DFT results

Task: estimate the r2SCAN meta-GGA result for Li4Cu8GeSi3 (Pm-3m).
Answer: least plasma energy over polarisations 7.36 eV, ratio of the second-greatest to the greatest of the three principal plasma energies 1, share of sunlight that a flat surface absorbs 29 %, transmittance of daylight through a film 10 nm thick 72 %, plasmonic quality −ε1/ε2 at 633 nm 2.31 and reflectance at 633 nm 71 %

Task: estimate the r2SCAN meta-GGA result for a β-PdZn(211) slab (P4/mmm).
Answer: surface energy 1.58 J/m2

Q: What does Boltzmann equation in r2SCAN+rVV10 give for Be3SiAs2Te2 (I-42d)?
A: The ratio of the best direction's lattice thermal conductivity to the worst's at 300 K by the Boltzmann equation in r2SCAN is 1.20, the lattice thermal conductivity in its worst direction at 300 K by the Boltzmann equation in r2SCAN is 22.68 W/(m K), the mean width of the phonons, as a share of their frequency, at 300 K by the Boltzmann equation in r2SCAN is 0.22 % and the mean lattice thermal conductivity in r2SCAN with dispersion forces at 300 K is 25.7 W/(m K).

Task: estimate the r2SCAN+rVV10 result for ZnInPS (R3m).
Answer: energy of formation -0.59 eV/atom

Q: What does r2SCAN+D4 give for 2H-MoS2 (P63/mmc)?
A: The net moment is 0.00 μB/atom.

Q: What does r2SCAN, from the optical spectrum give for Sc3PS2 (Immm)?
A: The plasma energy of the free electrons is 5.16 eV.

Task: estimate the r2SCAN meta-GGA result for Sr7LaTa6V2O24 (R3).
Answer: energy of formation -3.20 eV/atom

Task: estimate the a learned potential, in random cells that it relaxed and DFT didn't result for Ni3InGa2 intermetallic (P6/mmm) (pair: Ga In).
Answer: ordering energy by a learned potential, in cells that it relaxed and DFT didn't 24 meV per atom

Q: What does r2SCAN+rVV10 give for GeVO4F (P21/m)?
A: The volume is 12.2 Å³/atom.

Task: estimate the r2SCAN meta-GGA result for Y3Se2S (Immm).
Answer: density 5.50 g/cm³, energy above competing phases 14 meV/atom, cohesive energy 5.49 eV/atom and states at Fermi level 0.45 per eV per atom

Task: estimate the r2SCAN meta-GGA result for the hafnium zirconium oxide Hf3ZrO8 (P-1).
Answer: electronic permittivity 4.82, lowest optical vibration 86 cm⁻¹ and highest vibration at Γ, with the longitudinal shift 784 cm⁻¹

Task: estimate the r2SCANh result for Be2B2O5 (P21).
Answer: theoretical band gap 9.87 eV

Task: estimate the DD-r2SCANH with spin-orbit coupling result for the cesium potassium hafnium oxide Cs3KHf2O6 (Ama2).
Answer: theoretical band gap 6.92 eV

Q: What does phonons at Γ and the response to a field (r2SCAN) give for KBaYMoO6 (F-43m) (temperature: 900, bands: hse06, carriers: electrons, doping: 19)?
A: The static permittivity, as AMSET was given it is 45.8 and the polar phonon's effective energy is 69 meV.

Task: estimate the HSE06 hybrid DFT result for the silver cadmium indium antimonide AgCd2InSb4 (Pc).
Answer: theoretical least direct gap 0.24 eV

Task: estimate the PBEsol, with HSE06's band energies result for 2H-MoSe2 (P63/mmc).
Answer: weighted electron mobility 450 cm²/(V s) and electron mobility along c, where the crystal is tetragonal, trigonal or hexagonal 170 cm²/(V s)